With TASK, we obtain for a Si dangling bond (backed by three C) with added NH2 near the interface of nitrided SiO2 on the polar faces of 4H-SiC (depth 0.7 Å into 4H-SiC measured from interface 1, the (0001) Si face of 4H-SiC facing nitrided SiO2) (remark: one site in one model; shallow levels aren't counted; a lower structure may be missing; its depth differs with its charge) a q (stable for all EF in the 4H-SiC gap) of 0.00 e.